{"compound": "Ru(C2H5)Cp(CO)2* → Ru(CH3CH)Cp(CO)2* + H* on Ru(0001) precovered with 3.1 C2H5 per nm²", "system": "1.59 nm² of surface per periodic cell", "method": "harmonic transition-state theory on r2SCAN+rVV10//rev-vdW-DF2", "remark": "the same calculation in rev-vdW-DF2 missed its lab check on clean surfaces' barriers; the barrier may be too high, as the path starts above the reactants' lowest state; any barrier to entering the layer is left out; may be too fast, as any rise to the separated fragments isn't counted", "log10(reaction probability per collision from the gas) at 300 °C, site blocking by the layer ignored": 0.0}
{"compound": "C", "space_group": "Fd-3m", "system": "Co on C's site, charge 0, spin 1/2, about C2v symmetry, nucleus: Co with 4 C at 1.73 to 1.75 Å, part of the defect and with the most spin", "method": "DD-PBE0 on HSE06 geometries", "remark": "transition-metal guests' couplings missed their lab check; the orbital term is left out, and may be large", "isotropic hyperfine coupling constant of ⁵⁹Co [MHz]": -29.7, "⁵⁹Co anisotropic HFCC T (A∥ = a_iso + 2T) [MHz]": -132}
{"compound": "reaction Al(CH3CH(CH2)CH3)3* → Al(CH3CH(CH2)CH3)2* + CH3CH(CH2)CH3* on Al-terminated RuAl(100) precovered with 1.9 acac per nm²", "system": "1.61 nm² cell, acac: acetylacetonate", "method": "harmonic transition-state theory on optB88-vdW//rev-vdW-DF2", "remark": "the same calculation in rev-vdW-DF2 missed its lab check on clean surfaces' barriers; the barrier may be too high, as the path starts above the reactants' lowest state; any barrier to entering the layer is left out; only an estimate, as no saddle converged; may be too fast, as any rise to the separated fragments isn't counted", "log10(reaction probability per collision from the gas) at 300 °C, site blocking by the layer ignored": -0.1}
{"compound": "β-gallium sesquioxide", "system": "gold incorporated on the gallium sublattice, Ga site with 6 O ligands, mean bond length 2.00 Å, net spin moment 0 μB when the charge is +2 and 1 μB when it is +1", "method": "DD-r2SCAN", "remark": "such values missed their lab check", "lattice relaxation energy in charge state +2, starting from the relaxed structure of charge state +1 [eV]": 1.37, "S (q = +2, from the q = +1 geometry)": 25, "accepting-mode phonon energy ħΩ for charge state +2, along the +2/+1 configuration coordinate [meV]": 50, "lattice relaxation energy in charge state +1, starting from the relaxed structure of charge state +2 [eV]": 1.38, "S (q = +1, from the q = +2 geometry)": 31, "accepting-mode phonon energy ħΩ for charge state +1, along the +2/+1 configuration coordinate [meV]": 40}
{"compound": "non-crystalline In–Ga–Zn oxide with [In]:[Ga]:[Zn] = 2:3:1", "system": "metal with a share of the trapped electrons at interstitial H (charge -1; with two electrons trapped on metals)", "method": "r2SCAN ΔSCF", "remark": "not checked against measurements; a learned potential made the glass; some sites may ionize in a larger cell; some sites aren't minima in HSE06; most sites include a lasting rearrangement of the glass; most sites are probably less stable than at charge +1", "site-to-site variation (1σ) in the Ga 2p core-level shift across the 20 sites where the atom in question is Ga [eV]": 0.26}
{"compound": "the gas-phase protolysis WH2Cp2 + PH3 → WH2(PH2)Cp + CpH", "method": "transition-state theory with Eckart tunneling on r2SCAN-D4//ωB97X-D3(BJ)", "remark": "the same calculation in ωB97M-V missed its lab check on rates", "log10 of the high-pressure-limit rate constant (cm³ molecule⁻¹ s⁻¹) at 100 °C": -39.3, "log10 of the high-pressure-limit rate constant (cm³ molecule⁻¹ s⁻¹) at 200 °C": -32.7, "log10 of the high-pressure-limit rate constant (cm³ molecule⁻¹ s⁻¹) at 300 °C": -29.1, "log10 of the high-pressure-limit rate constant (cm³ molecule⁻¹ s⁻¹) at 400 °C": -26.7}
{"compound": "cubic Sc2O3", "space_group": "Ia-3", "system": "Al on Sc's site, on the Sc site with 6 O neighbours at a mean 2.12 Å, net spin 1 μB at charge +1 and 0 μB at charge 0, in a metastable form at charge +1", "method": "HISS + one-dimensional multiphonon theory with HSE06 coupling", "remark": "from an extrapolated curve; near or past the s-wave limit, so it only shows fast capture; such values missed their lab check badly, and real capture can be far faster", "direct non-radiative multiphonon capture cross-section for holes at 300 K, defect initially in charge state 0 [cm²]": 3.4e-15}
{"compound": "hydroxyl-covered wurtzite-type ZnO(0001) bearing 5.6 bridge-bonded OH groups per square nanometer", "system": "C atom (in C2H5O; bonded to 3 H and C) of the adsorbed product of the step OH* + EtOH → OEt* + H2O, areal coverage of 0.92 per square nanometer", "method": "r2SCAN+rVV10", "remark": "the slab has an unscreened polarization field; the product may have lower forms", "d_min(C–H) [Å]": 1.09, "C-H bond length (max) [Å]": 1.10, "C–C bond length [Å]": 1.52, "height above the topmost non-hydrogen atom of the adsorbate-free surface [Å]": 2.0}
{"compound": "O vacancy near the interface of amorphous Al2O3 on monolayer MoS2", "system": "layer: amorphous Al2O3, distance from interface 2: 5.3 Å, bonded atoms: 3 Al", "method": "HSE06+D3(BJ)", "remark": "one site in one model; a metastable level; this method missed its lab check", "CTL (+1/0) referenced to the VBM of single-layer MoS2 [eV]": 2.12, "adiabatic (+1/0) trap level below the monolayer MoS2 conduction band [eV]": 0.00, "(+1/0) charge transition level above the VBM of amorphous Al2O3 [eV]": 3.01, "separation between the amorphous Al2O3 conduction-band edge and the +1/0 trap level, EC − Et [eV]": 2.43}
{"compound": "Al(111) (clean surface)", "system": "O atom (in C6H5CoO; bonded to C) of the adsorbed product of the step CoCp(CO)2 → Co(C5H5)(CO)* + CO*, areal coverage of 0.91 per square nanometer", "method": "PBEsol ΔSCF on r2SCAN+rVV10 geometries", "remark": "its lab check passed, but had no case like this; the product may have lower forms", "EB(O 1s) (EF = 0, calibrated to one experimental line) [eV]": 532.47}
{"compound": "tungsten hemicarbide (W2C)", "space_group": "P-31m", "system": "one N atom captured by the C monovacancy, lowest-energy C site, N coordinated to 6 W", "method": "r2SCAN", "remark": "rough, from a coarse k-mesh", "relaxation volume ΔV_rel [Å3]": -0.9}
{"compound": "α-cristobalite SiO2(101) with 4.9 single silanols per nm²", "system": "N atom (in C4H13N2O3Si; bonded to 2 C and Si; one of 2 alike) of the adsorbed product of the step O-SiH(NMe2)2* + O3 → O-SiH(NMe2)(NMeCH2-OOOH)* (earlier: SiH(NMe2)3 binds at O-H and loses NMe2 as HNMe2), coverage 0.61 per nm²", "method": "r2SCAN ΔSCF on r2SCAN+rVV10 geometries", "remark": "its lab check passed, but had no case like this; the product may have lower forms", "N 1s core ionization energy (relative to the vacuum level of the surface with no adsorbate, calibrated using one experimental peak) [eV]": 404.62}
{"compound": "θ-aluminum(III) oxide", "space_group": "C2/m", "system": "magnesium incorporated on the aluminum sublattice, Al site with 6 O ligands, mean bond length 1.93 Å, net spin moment 1 μB when the charge is 0 and 0 μB when it is -1", "method": "r2SCAN", "remark": "depends on the cell's size", "configuration coordinate displacement ΔQ for the 0/-1 transition [amu^½ Å]": 0.31, "largest single-atom relaxation between charge states 0 and -1 [Å]": 0.02}
{"compound": "amorphous In-Zn mixed oxide with a molar In-to-Zn ratio of 2:1", "system": "O atom (bonded to 2 In and 2 Zn; 3.28 Å from the defect) at an O vacancy holding one H (charge +1; as H on metal; the missing O was bonded to 4 In; nearest metals In at 1.9 Å, In at 2.4 Å, In at 2.4 Å, In at 2.8 Å and Zn at 3.5 Å)", "method": "HSE06 on r2SCAN geometries", "remark": "such values missed their lab check; a learned potential made the glass", "oxygen-17 quadrupolar coupling C_Q [MHz]": 1.55}
{"compound": "MoI3 + SiCl3I abstraction channel of the gas-phase MoI4 + SiCl3 reaction", "method": "ωB97M-V//ωB97X-D3(BJ)", "remark": "this method missed its lab check on transition metals' reaction enthalpies", "ΔrH(298 K) [kJ mol⁻¹]": -108.1, "Gibbs free energy of the products relative to the reactants at 100 °C and 1 bar [kJ mol⁻¹]": -111.6, "Gibbs free energy of the products relative to the reactants at 200 °C and 1 bar [kJ mol⁻¹]": -113.1, "Gibbs free energy of the products relative to the reactants at 300 °C and 1 bar [kJ mol⁻¹]": -114.6, "Gibbs free energy of the products relative to the reactants at 400 °C and 1 bar [kJ mol⁻¹]": -116.2}
{"compound": "H-terminated Ge(100)-(2×1) (one H per dimer atom)", "system": "etch step (*Ge)2(*GeH)GeH + NF2(g) → (*Ge)2(*GeH)Ge• + NHF2(g) (NF2• taking H), computational cell spanning 1.28 nm² in the surface plane", "method": "r2SCAN+rVV10", "remark": "its k-points omit Γ, so the gap may be too wide", "E_LUMO of the reacted slab (E_vac = 0, any gas product removed) [eV]": -4.18}
{"compound": "InClF2···SiCl3F product complex formed by gas-phase ligand exchange between InF3 and SiCl4", "system": "multiplicity = 1", "method": "ωB97X-D3(BJ)", "ΔS(298 K, 1 bar) relative to separated reactants [J/(mol K)]": -133.8, "Σq_Hirshfeld (atoms of reactant 1) [e]": -0.08}
{"compound": "rutile titanium(IV) oxide", "system": "copper incorporated on the titanium sublattice, total spin moment of 1 μB in the -2 charge state and 0 μB in the -3 charge state", "method": "HSE06", "remark": "depends on the cell's size", "configuration coordinate displacement ΔQ for the -2/-3 transition [amu^½ Å]": 2.50, "largest single-atom relaxation between charge states -2 and -3 [Å]": 0.19}
{"compound": "NH3* → NH2* + H* on acac-precovered Ir(211) (1.6 acac/nm²)", "system": "1.82 nm² cell, acac: acetylacetonate", "method": "optB88-vdW//rev-vdW-DF2", "remark": "the same calculation in rev-vdW-DF2 missed its lab check on clean surfaces' barriers; the layer has a lower arrangement that the search missed; counts from the reactant's rearranged layer; the search may have missed a lower arrangement of the layer; the clean surface's cell may differ in width", "coverage-induced shift of the transition-state energy from its clean-surface value, both relative to the gas phase [eV]": 0.22}
{"compound": "gas-phase oxidative addition NbCp(CO)3 + CH3OH → NbH(CH3O)Cp(CO)3", "method": "transition-state theory with Eckart tunneling on PW6B95-D3(BJ)//ωB97X-D3(BJ)", "remark": "the same calculation in ωB97M-V missed its lab check on rates; may be far slower at low pressure", "log10 of the high-pressure-limit rate constant (cm³ molecule⁻¹ s⁻¹) at 100 °C": -20.1, "log10 of the high-pressure-limit rate constant (cm³ molecule⁻¹ s⁻¹) at 200 °C": -19.0, "log10 of the high-pressure-limit rate constant (cm³ molecule⁻¹ s⁻¹) at 300 °C": -18.3, "log10 of the high-pressure-limit rate constant (cm³ molecule⁻¹ s⁻¹) at 400 °C": -17.7}
{"compound": "low-k organosilicate glass (SiCOH) with a 1:1 CH3:Si ratio (Si22C22O33H66 supercell)", "system": "reaction Si-CH3 + HBr → Si-Br + CH4 of one molecule with one Si-CH3 bond, scission of one 1.85 Å bond chosen for its low-energy product, with 2 O and 2 C around the attacked silicon and 3 H and 1 Si around the leaving carbon, whose other bonds lie 111°, 111° and 112° from it", "method": "r2SCAN+rVV10", "remark": "the glass is a bond-switching model", "zero-point vibrational energy correction for the pre-reactive complex with respect to the separated molecule and glass [eV]": 0.03, "zero-point energy (ZPE) contribution to the transition state energy, referenced to the isolated molecule and the empty glass [eV]": 0.09, "ZPE correction to the reaction energy (relative to the free gas and the empty glass, by-product removed to the gas phase) [eV]": 0.09}
{"compound": "fluorinated cubic bixbyite In2O3(111) with F density 10.1 nm⁻²", "system": "etch step *InF3 + HF(g) → *InF3-F + H (on 1 O) (HF splitting its H-F bond), at a site with one In that starts bonded to O at 2.09, O at 2.17, O at 2.29, F at 2.11, F at 2.16 and F at 2.24 Å, 1.78 nm² cell", "method": "r2SCAN+rVV10", "remark": "a surface atom is also pulled from its site; the surface has many forms, and lower ones may exist", "vibrational zero-point correction to the product energy with respect to the infinitely separated reactants [eV]": 0.11}
{"compound": "AlI3 adsorbed on Al/Rh-terminated RhAl(110) precovered with 15.8 Al per nm²", "system": "1.01 nm² cell", "method": "r2SCAN+rVV10//rev-vdW-DF2", "remark": "the same calculation in rev-vdW-DF2 missed its lab check on clean surfaces; the surface itself rearranges; an adsorbed state may be short-lived; it may split as it lands; the clean surface was searched harder than the layer", "ΔE_ads relative to the clean surface (positive = weaker adsorption) [eV]": 1.31}
{"compound": "hydroxylated hexagonal La2O3(0001), with 10.0 OH per nm²", "system": "C atom (bonded to H and 2 C; one of 3 alike) of intact adsorbed pyridine, coverage 0.83 per nm²", "method": "r2SCAN on r2SCAN+rVV10 geometries", "remark": "one of several forms of this termination; the surface is metastable, as it has a lower form; a little less sure, as it converged slowly", "Bader charge on core-ionised C, counting the hole's positive charge [e]": -1.22, "extra electrons in the adsorbate's Bader volumes with the core hole relative to the ground state (overestimate of charge transfer)": 0.13}